Computed values

## (Mg, W)-codoped w-GaN with Mg on 12.5% and W on 4.17% of cation sites, fully relaxed, single Ga₄₀Mg₆W₂N₄₈ SQS
DFT-LDA results
remark: not checked against measurements
thickness-extensional coupling factor squared, k_t²: 2.9 %

## (Be, Hf)-codoped w-GaN with Be on 8.33% and Hf on 8.33% of cation sites, fully relaxed, single Ga₄₀Be₄Hf₄N₄₈ SQS
r²SCAN+rVV10 results
remark: not checked against measurements
thickness-extensional coupling factor squared, k_t²: 2.6 %

## Si-substituted wurtzite Zn₀.₆₇Mg₀.₃₃O (cation-site fraction 2.08%) with compensating cation vacancies (cation-site fraction 2.08%), fully relaxed, single Zn₃₀Mg₁₆SiO₄₈ SQS
r2SCAN meta-GGA results
remark: not checked against measurements
thickness-extensional coupling factor squared, k_t²: 12.6 %

## Ga-substituted wurtzite Zn₀.₆₇Mg₀.₃₃O (cation-site fraction 4.17%) with compensating cation vacancies (cation-site fraction 2.08%), fully relaxed, single Zn₂₉Mg₁₆Ga₂O₄₈ SQS
DFT (PBEsol) results
remark: not checked against measurements
thickness-extensional coupling factor squared, k_t²: 12.4 %